{"formula": "FrTaN₂", "sg": "#227", "xc": "hybrid DFT (HSE06)", "theoretical band gap [eV]": 3.10}